First-principles data

At the r²SCAN level, N2NpTeZr (P2_1/m) shows a sizes of spin moments (with spin-orbit coupling, Np) of 2.37 μB.

At the r²SCAN level, Mn2RuV3 (P4/mmm) shows a formation energy of -0.3 eV/atom.